With r²SCAN, we obtain for ZrCrAs2 in P-3m1 a density of 6.48 g/cm³, an energy above competing phases of 15 meV/atom, a cohesive energy of 4.58 eV/atom and a states at Fermi level of 0.38 per eV per atom. Calculations on Mn2FeGa in Imm2 with r²SCAN yield a density of 7.51 g/cm³, an energy above competing phases of 36 meV/atom, a cohesive energy of 3.61 eV/atom and a states at Fermi level of 0.45 per eV per atom. Calculations on Ti3ZnO in Cmcm with r²SCAN yield a density of 5.58 g/cm³, an energy above competing phases of 0 meV/atom, a cohesive energy of 4.98 eV/atom and a states at Fermi level of 0.62 per eV per atom. With r²SCAN, we obtain for Fe8Al3 in R-3m a density of 6.55 g/cm³, an energy above competing phases of 25 meV/atom, a cohesive energy of 4.55 eV/atom and a states at Fermi level of 0.73 per eV per atom. Measurements on ZrV2O7 (Pa-3) find a density of 3.0223 g/cm³ (cubic, ceramic, 300 K, XRD Rietveld refinement). Calculations on ZrV2O7 in Pa-3 with r2SCAN+U yield a density of 2.86 g/cm³ and an energy above competing phases of -33 meV/atom. Calculations on K2Mg3S4 in P2/c with r2SCAN+rVV10 yield a density of 2.08 g/cm³, an energy above competing phases of 20 meV/atom and a cohesive energy of 3.76 eV/atom. With r²SCAN, we obtain for Ga2GeS in I-42d a density of 4.59 g/cm³, an energy above competing phases of 11 meV/atom and a cohesive energy of 3.51 eV/atom. Calculations on Cd2Sn2Sb3P in C2 with r2SCAN+rVV10 yield a density of 5.60 g/cm³, an energy above competing phases of 17 meV/atom and a cohesive energy of 2.75 eV/atom. With r²SCAN, we obtain for Sr2ZnTeO6 in C2/m a density of 6.13 g/cm³, an energy above competing phases of 6 meV/atom and a cohesive energy of 4.67 eV/atom. In the lab, TmMn2O5 (Pbam) shows a density of 6.9 g/cm³ (X-ray). With r2SCAN+U, we obtain for TmMn2O5 in Pbam a density of 6.99 g/cm³ and an energy above competing phases of -31 meV/atom. With r²SCAN, we obtain for HfCoGa2 in I4mm a density of 10.54 g/cm³, an energy above competing phases of -27 meV/atom, a cohesive energy of 4.67 eV/atom and a states at Fermi level of 0.41 per eV per atom. Calculations on AsTe5 in Cmmm with r2SCAN+rVV10 yield a density of 6.54 g/cm³, an energy above competing phases of 82 meV/atom, a cohesive energy of 2.49 eV/atom and a states at Fermi level of 0.52 per eV per atom. Calculations on Pd2Se3 in R-3m with optB86b-vdW yield a density of 7.63 g/cm³, an energy above competing phases of 26 meV/atom and a states at Fermi level of 0.34 per eV per atom. Calculations on Ni3Ti-type ZrPd3 with r²SCAN yield a density of 10.64 g/cm³, an energy above competing phases of -140 meV/atom, a cohesive energy of 5.34 eV/atom and a states at Fermi level of 0.19 per eV per atom. With r2SCAN+U, we obtain for V3(PO4)4 in P21/c a density of 3.07 g/cm³ and an energy above competing phases of 23 meV/atom. With r²SCAN, we obtain for MnPt in P4/mmm a density of 14.13 g/cm³, an energy above competing phases of -172 meV/atom, a cohesive energy of 5.21 eV/atom and a states at Fermi level of 0.09 per eV per atom. As measured, Cu2ZnSiTe4 (stannite, I-42m) has a density of 5.77 g/cm³ (300 K, X-ray). Calculations on kesterite-type Cu2ZnSiTe4 with r2SCAN+rVV10 yield a density of 5.80 g/cm³, an energy above competing phases of 8 meV/atom and a cohesive energy of 3.31 eV/atom. With r²SCAN, we obtain for CaCu3Co4O12 in Im-3 a density of 6.21 g/cm³, an energy above competing phases of 12 meV/atom, a cohesive energy of 4.60 eV/atom and a states at Fermi level of 0.48 per eV per atom. Calculations on LaMgCu2 in P6_3/mmc with r²SCAN yield a density of 5.78 g/cm³, an energy above competing phases of 29 meV/atom, a cohesive energy of 3.51 eV/atom and a states at Fermi level of 0.74 per eV per atom. Experimentally, As2O3 (P21/c) has a density of 4020 kg/m³ (monoclinic (claudetite II)) and a cohesive energy of 4.1007 eV per atom (claudetite, 0 K). Calculations on claudetite I (As2O3) with r2SCAN+rVV10 yield a density of 4.29 g/cm³, an energy above competing phases of -127 meV/atom and a cohesive energy of 4.23 eV/atom. With r²SCAN, we obtain for LaScSi in I4/mmm a density of 4.57 g/cm³, an energy above competing phases of -28 meV/atom, a cohesive energy of 4.91 eV/atom and a states at Fermi level of 0.55 per eV per atom. Calculations on V6SnSi in Pm-3 with r²SCAN yield a density of 6.75 g/cm³, an energy above competing phases of 48 meV/atom, a cohesive energy of 4.77 eV/atom and a states at Fermi level of 1.05 per eV per atom. Calculations on CaLaMgTaO6 in Pc with r²SCAN yield a density of 6.47 g/cm³, an energy above competing phases of -23 meV/atom and a cohesive energy of 6.67 eV/atom. Calculations on SrCo4As12 in Im-3 with revTPSS yield a density of 7.17 g/cm³ and a states at Fermi level of 0.56 per eV per atom. As measured, MnAl3 (phase not stated) has a density of 3.896 g/cm³ (X-ray). Calculations on MnAl3 in I4/mmm (no spin) with r²SCAN yield a density of 4.16 g/cm³, a cohesive energy of 3.52 eV/atom and a states at Fermi level of 1.255 per eV per atom. Calculations on SrAg8Ga4 in I4/mmm with r²SCAN yield a density of 8.21 g/cm³, an energy above competing phases of 110 meV/atom, a cohesive energy of 2.85 eV/atom and a states at Fermi level of 0.38 per eV per atom. With r²SCAN, we obtain for YTaGe in P4/nmm a density of 8.98 g/cm³, an energy above competing phases of 5 meV/atom and a states at Fermi level of 0.31 per eV per atom. Calculations on Zn2ScSbO6 in R3 with r²SCAN yield a density of 5.89 g/cm³, an energy above competing phases of 8 meV/atom and a cohesive energy of 4.84 eV/atom. In the lab, MnO2 (I4/m) shows a density of 4230 kg/m³ (cryptomelane, α). With r2SCAN+U, we obtain for hollandite-type MnO2 a density of 4.27 g/cm³ and an energy above competing phases of 8 meV/atom. Calculations on In2AlAsSe3 in Cm with r2SCAN+rVV10 yield a density of 4.84 g/cm³, an energy above competing phases of 52 meV/atom and a cohesive energy of 3.54 eV/atom. With r²SCAN, we obtain for Tc4Co11Ge5 in R-3m a density of 9.48 g/cm³, an energy above competing phases of 106 meV/atom, a cohesive energy of 4.80 eV/atom and a states at Fermi level of 0.33 per eV per atom. Calculations on VTeS in C2/m with r2SCAN+rVV10 yield a density of 5.37 g/cm³, an energy above competing phases of 105 meV/atom, a cohesive energy of 4.31 eV/atom and a states at Fermi level of 0.40 per eV per atom.